Computed values

[AM05] WRh2Cu in Pmmm: near-Fermi-level density of states (DOS, window half-width ≈ 0.2 eV) = 0.523 states/eV per atom, avg. Fermi velocity v_F = 5.895 10⁵ m/s
[hybrid DFT (HSE06)] ZrSiC2 in R3m: calculated smallest direct gap = 1.767 eV
[r2SCAN+SOC] Ca2PtAu3 in R-3m, on the lattice of Ca2PtNi3: near-Fermi-level density of states (DOS, window half-width ≈ 0.2 eV) = 0.441 states/eV per atom
[WC] Tl2SnSe2O8 in R-3m: calculated smallest direct gap = 2.692 eV
[evGW@r2SCAN] MgCd2S2Te in P3m1, at 6 GPa: calculated bandgap = 1.41 eV
[DFT (PBEsol)] Sn2CdBaTe4 in P2/m: enthalpy of formation = -0.57 eV per atom
[PET-OMat-S (machine-learned potential)] NdCuP2 in I-4m2: compression modulus = 96 GPa
[HISS+SOC] PbGe5C2 in Pmm2: near-Fermi-level density of states (DOS, window half-width ≈ 0.4 eV) = 0.025 states/eV per atom
[DFT (PBEsol)] TiHfSi2S8 in I-4m2 (remark: doubtful): static dielectric constant = 18.6
[Hartree-Fock] CaSr5O6 in C2/m: calculated bandgap = 12.95 eV
[rVV10] In2BaCl2Br2 in C2/m: ρ_calc = 3.901 g cm⁻³, mean NN distance = 3.098 Å, a-axis lattice constant = 15.28 Å, cell length b = 4.505 Å, c lattice constant = 7.948 Å, β (conventional cell) = 111.6 °
[PET-OMAD-S+D3(BJ) (machine-learned potential)] MoSTe in R3m, -1% biaxial strain in the (0001) plane: energy relative to the unstrained structure = 3.013 meV atom⁻¹, mean biaxial stress (tension positive) = -2.370 GPa